We ran r2SCAN meta-GGA on a germanium atom occupying a cobalt lattice site in PtCoO2 (R-3m) (1-in-7 replacement) and found that its density of states N(E) averaged over approximately E_F ± 0.4 eV is 0.379 states/eV per atom. When the (001) surface of YScPd (Pnma) (12.5 Å film) is calculated with DFT (PBEsol), the density of states N(E) averaged over approximately E_F ± 0.2 eV is 1.260 states/eV per atom.